Simulation summary

formula, functional, remark, base-10 logarithm of the desorption rate constant in s⁻¹ at 200 °C, base-10 logarithm of the desorption rate constant in s⁻¹ at 300 °C, base-10 logarithm of the desorption rate constant in s⁻¹ at 400 °C
ZrCl4 adsorbed on Al-terminated D023-ZrAl3(110), detailed balance with unit sticking on RPBE//rev-vdW-DF2, the same calculation in rev-vdW-DF2 missed its lab check on binding energies, 6.5, 8.4, 9.6
CH3I adsorbed on the Pt (111) facet, detailed balance with unit sticking on rev-vdW-DF2, this method missed its lab check on binding energies, 4.7, 6.5, 7.7
AlH2(N(CH3)2) surface species on Al/Ru-terminated RuAl(110), detailed balance with unit sticking on RPBE//rev-vdW-DF2, the same calculation in rev-vdW-DF2 missed its lab check on binding energies, -16.5, -10.8, -6.9